Formula, System, Functional, Remark, "log10 of the net turnover frequency in s⁻¹ at 150 °C, neglecting competing reactions", "log10 of the net turnover frequency in s⁻¹ at 250 °C, neglecting competing reactions", "log10 of the net turnover frequency in s⁻¹ at 350 °C, neglecting competing reactions"
amorphous HfO2 with 6.7 OH/nm², "reaction O-H* + LaCp3 → O-La(C5H5)2* + CpH (LaCp3 = tris(cyclopentadienyl)lanthanum) at a full inhibitor layer of (dimethylamino)trimethylsilane (bound by SiMe3(NMe2) + H* → SiC3H9* + C2H7N; 2.5 per nm²), less one molecule per cell,, 10 Pa gas pressure, 1.19 nm² cell", transition-state theory on HSE06-D3(BJ)//r2SCAN+rVV10, not checked against measurements; one patch of a glass that a learned potential made; with estimated vibrations, -1.1, 0.5, 0.1